DFT results

crystal	case	method	remark	segregation energy from a substitutional site in bulk WSi2 (negative if bound) [eV]
W-site P at the symmetric tilt grain boundary with (103) boundary plane and [010] tilt axis in C11b WSi2	substituting for W 2.1 Å from the boundary plane, one solute atom per 1.00 nm²	DFT (r2SCAN)	not checked against measurements	-1.57
Sb substituting for Si at the coincidence interface of tetragonal WSi2(110) with Ti-terminated TiN(111)	substituting on the most compressed Si site, one solute atom per 0.71 nm², matched at 4:9 surface cells, rotated by 0.2°, TiN strained by 1.2% and 0.4%	DFT (r2SCAN)	not checked against measurements; an idealized interface, with no sites tried inside the TiN	-0.07